Ca2Sc2O5 in R-3m, no. 166 by HSE -> theoretical bandgap energy 5.00 eV
CuAl2PN4 in I-42m by r²SCAN -> theoretical bandgap energy 2.03 eV